DFT results

Cr<sub>4</sub>Ti<sub>5</sub>GeO<sub>18</sub> in P1 by r2SCAN+U, with HSE06's ε∞ → ω<sub>max</sub>(Γ) with LO–TO splitting 865 1/cm, birefringence Δn at zero frequency 1.53